{"formula": "Ga1 Rb1 Sn1 Te3", "sg": "Cmcm, no. 63", "case": "119Sn Mössbauer spectrum", "xc": "r²SCAN+rVV10", "δ(Sn) relative to CaSnO3 or SnO2 [mm/s]": 3.55, "electric quadrupole splitting at the tin nucleus [mm/s]": -0.09, "Sn-site Vzz [×10²¹ V/m²]": 0.95, "η of the EFG at Sn": 0.81}
{"formula": "In5 Pd6 Sn1", "sg": "Cmmm, no. 65", "case": "119Sn Mössbauer spectrum", "xc": "DFT-r2SCAN", "δ(Sn) relative to CaSnO3 or SnO2 [mm/s]": 1.75, "electric quadrupole splitting at the tin nucleus [mm/s]": 0.03}
{"formula": "Sc2 Se4 Sn1", "sg": "C2/m, no. 12", "case": "119Sn Mössbauer spectrum", "xc": "r²SCAN+rVV10", "δ(Sn) relative to CaSnO3 or SnO2 [mm/s]": 3.93, "electric quadrupole splitting at the tin nucleus [mm/s]": 0.27, "Sn-site Vzz [×10²¹ V/m²]": -3.21, "η of the EFG at Sn": 0.34}
{"formula": "MgSnP2O7", "sg": "P-1", "case": "119Sn Mössbauer spectrum", "xc": "DFT-r2SCAN", "δ(Sn) relative to CaSnO3 or SnO2 [mm/s]": 4.01, "electric quadrupole splitting at the tin nucleus [mm/s]": -1.21, "Sn-site Vzz [×10²¹ V/m²]": 12.8, "η of the EFG at Sn": 0.95}
{"formula": "USnCl6", "sg": "P-31c", "case": "119Sn Mössbauer spectrum", "xc": "DFT-r2SCAN", "δ(Sn) relative to CaSnO3 or SnO2 [mm/s]": 4.34, "electric quadrupole splitting at the tin nucleus [mm/s]": 0.04, "Sn-site Vzz [×10²¹ V/m²]": -0.43, "η of the EFG at Sn": 0.00}
{"formula": "Cr1 Rh2 Sn1", "sg": "P4/mmm, no. 123", "case": "119Sn Mössbauer spectrum", "xc": "DFT-r2SCAN", "δ(Sn) relative to CaSnO3 or SnO2 [mm/s]": 1.36, "electric quadrupole splitting at the tin nucleus [mm/s]": -0.26, "Sn-site Vzz [×10²¹ V/m²]": 3.18, "η of the EFG at Sn": 0.00}
{"formula": "ScSn", "sg": "Pnma", "case": "119Sn Mössbauer spectrum", "xc": "DFT-r2SCAN", "δ(Sn) relative to CaSnO3 or SnO2 [mm/s]": 1.89, "electric quadrupole splitting at the tin nucleus [mm/s]": 1.01, "Sn-site Vzz [×10²¹ V/m²]": -11.8, "η of the EFG at Sn": 0.43}
{"formula": "Ba1 Li1 Na1 Sn1", "sg": "F-43m, no. 216", "case": "119Sn Mössbauer spectrum", "xc": "DFT-r2SCAN", "δ(Sn) relative to CaSnO3 or SnO2 [mm/s]": 1.81, "electric quadrupole splitting at the tin nucleus [mm/s]": 0.00}
{"formula": "SrIn2SnBr6", "sg": "R3", "case": "119Sn Mössbauer spectrum", "xc": "r²SCAN+rVV10", "δ(Sn) relative to CaSnO3 or SnO2 [mm/s]": 4.18, "electric quadrupole splitting at the tin nucleus [mm/s]": -0.03, "Sn-site Vzz [×10²¹ V/m²]": 0.40, "η of the EFG at Sn": 0.00}
{"formula": "BaIn6Sn2", "sg": "P4/mmm", "case": "119Sn Mössbauer spectrum", "xc": "DFT-r2SCAN", "δ(Sn) relative to CaSnO3 or SnO2 [mm/s]": 2.34, "electric quadrupole splitting at the tin nucleus [mm/s]": -0.97, "Sn-site Vzz [×10²¹ V/m²]": 11.7, "η of the EFG at Sn": 0.00}
{"formula": "Cl6 Hg1 Np1 Sn1", "sg": "P312, no. 149", "case": "119Sn Mössbauer spectrum", "xc": "r²SCAN+rVV10", "δ(Sn) relative to CaSnO3 or SnO2 [mm/s]": 4.30, "electric quadrupole splitting at the tin nucleus [mm/s]": -0.10, "Sn-site Vzz [×10²¹ V/m²]": 1.25, "η of the EFG at Sn": 0.00}
{"formula": "BaAuZn2Sn", "sg": "I4mm", "case": "119Sn Mössbauer spectrum", "xc": "DFT-r2SCAN", "δ(Sn) relative to CaSnO3 or SnO2 [mm/s]": 2.02, "electric quadrupole splitting at the tin nucleus [mm/s]": -0.91, "Sn-site Vzz [×10²¹ V/m²]": 11.0, "η of the EFG at Sn": 0.00}
{"formula": "K1 Se4 Sn1 Y1", "sg": "P21, no. 4", "case": "119Sn Mössbauer spectrum", "xc": "r²SCAN+rVV10", "δ(Sn) relative to CaSnO3 or SnO2 [mm/s]": 1.49, "electric quadrupole splitting at the tin nucleus [mm/s]": -0.56, "Sn-site Vzz [×10²¹ V/m²]": 6.16, "η of the EFG at Sn": 0.77}
{"formula": "Na8SnSi6O18", "sg": "R-3m", "case": "119Sn Mössbauer spectrum", "xc": "DFT-r2SCAN", "δ(Sn) relative to CaSnO3 or SnO2 [mm/s]": -0.17, "electric quadrupole splitting at the tin nucleus [mm/s]": 0.13, "Sn-site Vzz [×10²¹ V/m²]": -1.62, "η of the EFG at Sn": 0.00}
{"formula": "ordered Cu3Sn0.5Si0.5", "sg": "Pmm2, no. 25", "case": "119Sn Mössbauer spectrum", "xc": "DFT-r2SCAN", "δ(Sn) relative to CaSnO3 or SnO2 [mm/s]": 1.54, "electric quadrupole splitting at the tin nucleus [mm/s]": -0.20, "Sn-site Vzz [×10²¹ V/m²]": 2.40, "η of the EFG at Sn": 0.02}
{"formula": "Cu2PtSn", "sg": "Pmmn", "case": "119Sn Mössbauer spectrum", "xc": "DFT-r2SCAN", "δ(Sn) relative to CaSnO3 or SnO2 [mm/s]": 1.47, "electric quadrupole splitting at the tin nucleus [mm/s]": -0.40, "Sn-site Vzz [×10²¹ V/m²]": 4.62, "η of the EFG at Sn": 0.52}
{"formula": "AgCuSnSe4", "sg": "Imma", "case": "119Sn Mössbauer spectrum", "xc": "DFT-r2SCAN", "δ(Sn) relative to CaSnO3 or SnO2 [mm/s]": 1.54, "electric quadrupole splitting at the tin nucleus [mm/s]": 0.53, "Sn-site Vzz [×10²¹ V/m²]": -6.32, "η of the EFG at Sn": 0.25}
{"formula": "Pd3 Pt4 Sn1", "sg": "Pmma, no. 51", "case": "119Sn Mössbauer spectrum", "xc": "DFT-r2SCAN", "δ(Sn) relative to CaSnO3 or SnO2 [mm/s]": 1.19, "electric quadrupole splitting at the tin nucleus [mm/s]": -0.26, "Sn-site Vzz [×10²¹ V/m²]": 2.87, "η of the EFG at Sn": 0.68}
{"formula": "Ti5AlSn2", "sg": "I4/mcm", "case": "119Sn Mössbauer spectrum", "xc": "DFT-r2SCAN", "δ(Sn) relative to CaSnO3 or SnO2 [mm/s]": 1.66, "electric quadrupole splitting at the tin nucleus [mm/s]": -0.81, "Sn-site Vzz [×10²¹ V/m²]": 8.93, "η of the EFG at Sn": 0.76}
{"formula": "USn2F8", "sg": "C2/m", "case": "119Sn Mössbauer spectrum", "xc": "r²SCAN+rVV10", "δ(Sn) relative to CaSnO3 or SnO2 [mm/s]": 4.30, "electric quadrupole splitting at the tin nucleus [mm/s]": 1.56, "Sn-site Vzz [×10²¹ V/m²]": -18.5, "η of the EFG at Sn": 0.34}
{"formula": "Ga4 In2 Sn1", "sg": "Cmmm, no. 65", "case": "119Sn Mössbauer spectrum", "xc": "DFT-r2SCAN", "δ(Sn) relative to CaSnO3 or SnO2 [mm/s]": 2.85, "electric quadrupole splitting at the tin nucleus [mm/s]": -0.31, "Sn-site Vzz [×10²¹ V/m²]": 3.61, "η of the EFG at Sn": 0.53}
{"formula": "F6 Pd1 Sn1", "sg": "P-31c, no. 163", "case": "119Sn Mössbauer spectrum", "xc": "DFT-r2SCAN", "δ(Sn) relative to CaSnO3 or SnO2 [mm/s]": -0.27, "electric quadrupole splitting at the tin nucleus [mm/s]": 0.12, "Sn-site Vzz [×10²¹ V/m²]": -1.44, "η of the EFG at Sn": 0.00}
{"formula": "Bi1 In5 Sn2", "sg": "Pbam, no. 55", "case": "119Sn Mössbauer spectrum", "xc": "DFT-r2SCAN", "δ(Sn) relative to CaSnO3 or SnO2 [mm/s]": 2.46, "electric quadrupole splitting at the tin nucleus [mm/s]": 0.51, "Sn-site Vzz [×10²¹ V/m²]": -5.77, "η of the EFG at Sn": 0.60}
{"formula": "CaMg2Pd2Sn2", "sg": "R-3m", "case": "119Sn Mössbauer spectrum", "xc": "DFT-r2SCAN", "δ(Sn) relative to CaSnO3 or SnO2 [mm/s]": 1.90, "electric quadrupole splitting at the tin nucleus [mm/s]": 0.19, "Sn-site Vzz [×10²¹ V/m²]": -2.32, "η of the EFG at Sn": 0.00}
{"formula": "NaSn2VCl8", "sg": "P2/m", "case": "119Sn Mössbauer spectrum", "xc": "r²SCAN+rVV10", "δ(Sn) relative to CaSnO3 or SnO2 [mm/s]": 4.14, "electric quadrupole splitting at the tin nucleus [mm/s]": 0.46, "Sn-site Vzz [×10²¹ V/m²]": -5.53, "η of the EFG at Sn": 0.08}
{"formula": "F8 K1 Pu1 Sn2", "sg": "P-1, no. 2", "case": "119Sn Mössbauer spectrum", "xc": "DFT-r2SCAN", "δ(Sn) relative to CaSnO3 or SnO2 [mm/s]": 3.78, "electric quadrupole splitting at the tin nucleus [mm/s]": 1.83, "Sn-site Vzz [×10²¹ V/m²]": -22.0, "η of the EFG at Sn": 0.21}
{"formula": "O9 Sc1 Sn2 Sr3", "sg": "P-3m1, no. 164", "case": "119Sn Mössbauer spectrum", "xc": "DFT-r2SCAN", "δ(Sn) relative to CaSnO3 or SnO2 [mm/s]": -0.01, "electric quadrupole splitting at the tin nucleus [mm/s]": -0.04, "Sn-site Vzz [×10²¹ V/m²]": 0.48, "η of the EFG at Sn": 0.00}
{"formula": "In1 La3 Ni1 Rh2 Sn2", "sg": "Amm2, no. 38", "case": "119Sn Mössbauer spectrum", "xc": "DFT-r2SCAN", "δ(Sn) relative to CaSnO3 or SnO2 [mm/s]": 1.81, "electric quadrupole splitting at the tin nucleus [mm/s]": -0.77, "Sn-site Vzz [×10²¹ V/m²]": 8.75, "η of the EFG at Sn": 0.61}
{"formula": "Pt4SnSi", "sg": "R-3m", "case": "119Sn Mössbauer spectrum", "xc": "DFT-r2SCAN", "δ(Sn) relative to CaSnO3 or SnO2 [mm/s]": 1.67, "electric quadrupole splitting at the tin nucleus [mm/s]": -1.53, "Sn-site Vzz [×10²¹ V/m²]": 18.5, "η of the EFG at Sn": 0.00}
{"formula": "Ac1 Rb1 S3 Sn1", "sg": "P21/m, no. 11", "case": "119Sn Mössbauer spectrum", "xc": "r²SCAN+rVV10", "δ(Sn) relative to CaSnO3 or SnO2 [mm/s]": 2.85, "electric quadrupole splitting at the tin nucleus [mm/s]": 1.15, "Sn-site Vzz [×10²¹ V/m²]": -13.9, "η of the EFG at Sn": 0.07}
{"formula": "Fe1 Ga2 O6 Sn1", "sg": "P1, no. 1", "case": "119Sn Mössbauer spectrum", "xc": "DFT-r2SCAN", "δ(Sn) relative to CaSnO3 or SnO2 [mm/s]": 0.29, "electric quadrupole splitting at the tin nucleus [mm/s]": -0.36, "Sn-site Vzz [×10²¹ V/m²]": 4.29, "η of the EFG at Sn": 0.24}
{"formula": "TiSnF6", "sg": "C2/c", "case": "119Sn Mössbauer spectrum", "xc": "DFT-r2SCAN", "δ(Sn) relative to CaSnO3 or SnO2 [mm/s]": 4.09, "electric quadrupole splitting at the tin nucleus [mm/s]": 0.99, "Sn-site Vzz [×10²¹ V/m²]": -11.9, "η of the EFG at Sn": 0.10}